Li3Ga2AlO6 in C2/m, (010) surface, 8.6 Å film
functional: PBE+D3(BJ)
remark: doubtful: it includes the strain energy of another functional's geometry
surface formation energy: 2.26 J m-2

chalcopyrite copper aluminum selenide(110), 8.0 Å slab
functional: PET-OMAD-S (machine-learned potential)
surface formation energy: 0.43 J m-2

Li2TaNbO6 in R-3, (11-20) surface, 7.8 Å film
functional: SevenNet-l3i5 (machine-learned potential)
surface formation energy: 1.07 J m-2

alpha-cristobalite silicon(IV) oxide(001) in P4$_{1}$2$_{1}$2, tetragonal, 5.1 Å slab
functional: PET-MAD-S 1.6 (machine-learned potential)
surface formation energy: 2.22 J m-2
observed: SiO2 (phase not stated): mean surface energy 0.287 J/m² (surface free energy in vacuo)

orthorhombic W$_{2}$MoSi$_{6}$(001) in C222, orthorhombic, 19.8 Å slab
functional: DFT-PBE
remark: doubtful: it includes the strain energy of another functional's geometry
surface formation energy: 1.97 J m-2

orthorhombic palladium disulfide(010) in Pbca, orthorhombic, 11.2 Å slab
functional: DFT-PBE
remark: doubtful: it includes the strain energy of another functional's geometry
surface formation energy: 0.55 J m-2

trigonal HgCdSTe(11-20) in P3m1, trigonal, 8.7 Å slab
functional: WC
remark: doubtful: it includes the strain energy of another functional's geometry
surface formation energy: 0.20 J m-2

cubic strontium disilicide(001), 9.7 Å slab
functional: DFT-PBEsol
surface formation energy: 0.96 J m-2